[rVV10] FePb2C6N6 (P-3), sheet, 2 layers: E_vac − E_VBM = 4.34 eV